* reaction RhCp(CO)2* → Rh(cyclo[CCHCHCHCH])(CO)2* + H* on Rh(211): harmonic transition-state theory on optB88-vdW//rev-vdW-DF2 (remark: the same calculation in rev-vdW-DF2 missed its lab check on barriers; an adsorbate's ring lies on the surface, and has nearly left its metal; the barrier may be too low, as DFT didn't follow the whole path; it probably has a faster way to split) log10 of the backward rate constant in site⁻¹ s⁻¹ at 300 °C and unit coverages 8.8
* the reaction Ru(dmbd)(CO)2* → Ru(CO)2* + dmbd* on Ru(0001), dmbd: 2,3-dimethylbutadiene: harmonic transition-state theory on r2SCAN+rVV10//rev-vdW-DF2 (remark: the same calculation in rev-vdW-DF2 missed its lab check on barriers; a ligand is bound by another atom than usual; an earlier saddle may be higher; only an estimate, as no saddle converged) log10 of the backward rate constant in site⁻¹ s⁻¹ at 300 °C and unit coverages -0.7